At the DFT (r2SCAN) level, the N_i–Sn_Si center in diamond cubic elemental silicon (q = +1) (remark: such values missed their lab check; one k-point can split like atoms by about 0.3 eV; the frozen core may make Si's shifts 10 to 20% too large) shows a Si 2p initial-state CLS (binding-energy scale, perfect-crystal reference) of one atom at a distance of 4.1 Å from the defect centre of 0.49 eV, a ΔE_B(Si 2p) relative to the perfect crystal (initial state, mean of 2 atoms 4.2 Å from the defect centre) of 0.36 eV, a ΔE_B(Si 2p) relative to the perfect crystal (initial state, mean of 2 atoms 4.5 Å from the defect centre) of 0.21 eV, a ΔE_B(Si 2p) relative to the perfect crystal (initial state, mean of 2 atoms 4.7 Å from the defect centre) of 0.08 eV, a Si 2p initial-state CLS (binding-energy scale, perfect-crystal reference) of one atom at a distance of 5.4 Å from the defect centre of 0.40 eV and a Si 2p initial-state CLS (binding-energy scale, perfect-crystal reference) of one atom at a distance of 6.0 Å from the defect centre of 0.34 eV.
According to DFT (r2SCAN), interstitial O in 4H-SiC in P63mc (4H polytype, charge 0, on the C site with 4 Si at 1.88 to 1.90 Å) (remark: such values missed their lab check; the frozen core may make Si's shifts 10 to 20% too large) has a Si 2p initial-state CLS (binding-energy scale, perfect-crystal reference) of one atom at a distance of 1.6 Å from the defect centre of 0.06 eV, a Si 2p initial-state CLS (binding-energy scale, perfect-crystal reference) of one atom at a distance of 2.0 Å from the defect centre of 0.08 eV, a ΔE_B(Si 2p) relative to the perfect crystal (initial state, mean of 2 atoms 2.7 Å from the defect centre) of -0.24 eV, a ΔE_B(Si 2p) relative to the perfect crystal (initial state, mean of 2 atoms 2.8 Å from the defect centre) of 0.03 eV, a Si 2p initial-state CLS (binding-energy scale, perfect-crystal reference) of one atom at a distance of 3.3 Å from the defect centre of 0.10 eV and a Si 2p initial-state CLS (binding-energy scale, perfect-crystal reference) of one atom at a distance of 4.0 Å from the defect centre of -0.23 eV.
According to DFT (r2SCAN), the O_N–N_O center in sinoite (disilicon dinitride oxide) (q = 0) (remark: such values missed their lab check; the frozen core may make Si's shifts 10 to 20% too large) has a Si 2p initial-state CLS (binding-energy scale, perfect-crystal reference) of one atom at a distance of 1.1 Å from the defect centre of -0.40 eV, a Si 2p initial-state CLS (binding-energy scale, perfect-crystal reference) of one atom at a distance of 2.2 Å from the defect centre of 0.80 eV, a Si 2p initial-state CLS (binding-energy scale, perfect-crystal reference) of one atom at a distance of 2.7 Å from the defect centre of -1.07 eV and a Si 2p initial-state CLS (binding-energy scale, perfect-crystal reference) of one atom at a distance of 3.0 Å from the defect centre of 0.82 eV.
At the DFT (r2SCAN) level, the C_N–C_N center in β-trisilicon tetranitride in P63/m, #176 (defect charge 0, at the N position coordinated by 3 silicon atoms at 1.73 Å) (remark: such values missed their lab check; the frozen core may make Si's shifts 10 to 20% too large) shows a ΔE_B(Si 2p) relative to the perfect crystal (initial state, mean of 6 atoms 2.3 Å from the defect centre) of -0.28 eV.
According to DFT (r2SCAN), the V_Si defect in α-quartz silicon(IV) oxide (q = -4) (remark: such values missed their lab check; an unsure alignment; the frozen core may make Si's shifts 10 to 20% too large) has an initial-state Si 2p BE shift vs. pristine bulk (one atom at 1.9 Å from the defect center, lower-valued of 2 distinct environments there) of -3.17 eV, a Si 2p BE(defective) − BE(pristine), initial state only, single atom, higher-valued of 2 kinds of site at 1.9 Å from the defect centre of -2.62 eV, a Si 2p initial-state CLS (binding-energy scale, perfect-crystal reference) of one atom at a distance of 3.6 Å from the defect centre of -4.23 eV, a Si 2p initial-state CLS (binding-energy scale, perfect-crystal reference) of one atom at a distance of 4.1 Å from the defect centre of -2.39 eV, a Si 2p initial-state CLS (binding-energy scale, perfect-crystal reference) of one atom at a distance of 4.4 Å from the defect centre of -3.14 eV and a Si 2p initial-state CLS (binding-energy scale, perfect-crystal reference) of one atom at a distance of 5.2 Å from the defect centre of -2.40 eV.